| compound | case | theory | remark | total electron-impact ionization cross section at 50 eV [Å²] | total electron-impact ionization cross section at 70 eV [Å²] | total electron-impact ionization cross section at 100 eV [Å²] | total electron-impact ionization cross section at 200 eV [Å²] | total electron-impact ionization cross section at 500 eV [Å²] | total electron-impact ionization cross section at 1000 eV [Å²] |
|---|---|---|---|---|---|---|---|---|---|
| gaseous Mg(O2CH) | name: (formato)magnesium | binary-encounter-Bethe (BEB) theory on Hartree-Fock orbitals with an ωB97M-V threshold | not checked against measurements | 6.71 | 7.05 | 6.89 | 5.59 | 3.37 | 2.07 |
| gaseous Ru(EtCp)Me | name: (ethylcyclopentadienyl)(methyl)ruthenium | binary-encounter-Bethe (BEB) theory on Hartree-Fock orbitals with an ωB97M-V threshold | not checked against measurements; Hartree-Fock's electronic state may differ from DFT's | 23.8 | 25.1 | 24.4 | 19.4 | 11.4 | 6.94 |
| gaseous As(OMe)2 | name: dimethoxoarsenic | binary-encounter-Bethe (BEB) theory on Hartree-Fock orbitals with an ωB97M-V threshold | not checked against measurements | 10.8 | 11.7 | 11.6 | 9.42 | 5.63 | 3.44 |
| gaseous SiMe3(Me-amd) | name: (N,N'-dimethylacetamidinato)trimethylsilane | binary-encounter-Bethe (BEB) theory on Hartree-Fock orbitals with an ωB97M-V threshold | not checked against measurements | 24.4 | 25.9 | 25.3 | 20.0 | 11.7 | 7.08 |
| gaseous GaMe(vinyl) | name: methyl(vinyl)gallium | binary-encounter-Bethe (BEB) theory on Hartree-Fock orbitals with an ωB97M-V threshold | not checked against measurements | 10.8 | 11.3 | 10.9 | 8.60 | 5.16 | 3.20 |
| gaseous SiH2(OiPr) | name: dihydrido(isopropoxo)silicon | binary-encounter-Bethe (BEB) theory on Hartree-Fock orbitals with an ωB97M-V threshold | not checked against measurements | 12.2 | 13.0 | 12.7 | 10.1 | 5.89 | 3.57 |
| gaseous Hf(SiMe3)(OMe)3 | name: trimethoxo(trimethylsilyl)hafnium | binary-encounter-Bethe (BEB) theory on Hartree-Fock orbitals with an ωB97M-V threshold | not checked against measurements; Hartree-Fock's electronic state may differ from DFT's | 27.4 | 29.2 | 28.6 | 22.9 | 13.6 | 8.24 |
| gaseous ScCp2 | name: bis(cyclopentadienyl)scandium | binary-encounter-Bethe (BEB) theory on Hartree-Fock orbitals with an ωB97M-V threshold | not checked against measurements; Hartree-Fock's electronic state may differ from DFT's | 24.8 | 26.0 | 25.2 | 19.9 | 11.6 | 7.03 |